With r2SCAN meta-GGA, we obtain for Pd$_8$Sn$_2$P (C2/m) a Bader volume averaged over Pd sites of 16.4 Å^3, a Bader volume averaged over Sn sites of 15.8 Å^3 and a Bader volume averaged over P sites of 12.3 Å^3. With r²SCAN+rVV10, we obtain for C$_{20}$H$_{16}$F$_8$I$_4$O$_4$ (P$\bar{1}$) a Bader volume averaged over C sites of 8.1 Å^3, a Bader volume averaged over H sites of 6.7 Å^3, a Bader volume averaged over O sites of 12.7 Å^3, a Bader volume averaged over I sites of 43.4 Å^3 and a Bader volume averaged over F sites of 16.0 Å^3. With r²SCAN+U+rVV10, we obtain for RbCdFeBr$_5$ (C2/c) a Bader volume averaged over Rb sites of 28.7 Å^3, a Bader volume averaged over Cd sites of 17.4 Å^3, a Bader volume averaged over Fe sites of 14.8 Å^3 and a Bader volume averaged over Br sites of 39.3 Å^3. With r²SCAN+rVV10, we obtain for Cs$_4$CrS$_4$ (P4$_2$/nmc) a Bader volume averaged over Cs sites of 39.8 Å^3, a Bader volume averaged over Cr sites of 10.2 Å^3 and a Bader volume averaged over S sites of 37.3 Å^3. Calculations on TiAs2 (Pnma) with r2SCAN meta-GGA yield a Bader volume averaged over Ti sites of 10.1 Å^3 and a Bader volume averaged over As sites of 20.2 Å^3. Calculations on Sr$_2$La$_4$Sn$_3$O$_2$ (I4/mmm) with r2SCAN meta-GGA yield a Bader volume averaged over Sr sites of 22.7 Å^3, a Bader volume averaged over La sites of 23.9 Å^3, a Bader volume averaged over Sn sites of 52.4 Å^3 and a Bader volume averaged over O sites of 16.2 Å^3. Calculations on SbTe (P$\bar{3}$m1) with r²SCAN+rVV10 yield a Bader volume averaged over Sb sites of 28.2 Å^3 and a Bader volume averaged over Te sites of 36.6 Å^3. With r2SCAN meta-GGA, we obtain for Y3As2Se (P-3m1) a Bader volume averaged over Y sites of 15.8 Å^3, a Bader volume averaged over As sites of 33.3 Å^3 and a Bader volume averaged over Se sites of 33.1 Å^3. With r²SCAN+rVV10, we obtain for Nb3SI4Cl3 (P3m1) a Bader volume averaged over Nb sites of 14.1 Å^3, a Bader volume averaged over S sites of 26.2 Å^3, a Bader volume averaged over I sites of 38.1 Å^3 and a Bader volume averaged over Cl sites of 28.0 Å^3. Calculations on CuIn$_2$Se$_2$S$_2$ (C2) with r²SCAN+rVV10 yield a Bader volume averaged over Cu sites of 14.0 Å^3, a Bader volume averaged over In sites of 19.6 Å^3, a Bader volume averaged over Se sites of 30.5 Å^3 and a Bader volume averaged over S sites of 27.9 Å^3. With r2SCAN meta-GGA, we obtain for BaAu$_{10}$Sb (Pmmm) a Bader volume averaged over Ba sites of 24.6 Å^3, a Bader volume averaged over Au sites of 20.4 Å^3 and a Bader volume averaged over Sb sites of 27.3 Å^3. With r2SCAN meta-GGA, we obtain for olivine-type Mn$_2$SiS$_4$ a Bader volume averaged over Mn sites of 11.7 Å^3, a Bader volume averaged over Si sites of 5.8 Å^3 and a Bader volume averaged over S sites of 27.1 Å^3.